Within LAK + Landauer transport, the O-doped Σ3 (112)[1-10] symmetric tilt grain boundary of fcc Ir (interstitial solute, areal density 2.76 nm⁻²) (remark: the same calculation in r2SCAN missed its lab check on pure metals' clean boundaries; may not be converged) is found to have a ΔγGB (specific resistance change from the clean GB) of -0.005 fΩ m², an area-normalized resistance of 0.598 fΩ m², a mean electron reflectance of 54.1 % and a Landauer conductance divided by cross-sectional area of 0.9038 ×10¹⁵ S/m².
Within LAK + Landauer transport, carbon at a Σ5 (001) twist boundary in body-centered cubic tungsten (interstitial solute, areal density 1.99 nm⁻²) (remark: the same calculation in r2SCAN missed its lab check on pure metals' clean boundaries; may not be converged) is found to have a ΔγGB (specific resistance change from the clean GB) of -0.11 fΩ m², an area-normalized resistance of 2.18 fΩ m², a mean electron reflectance of 63.1 % and a Landauer conductance divided by cross-sectional area of 0.2887 ×10¹⁵ S/m².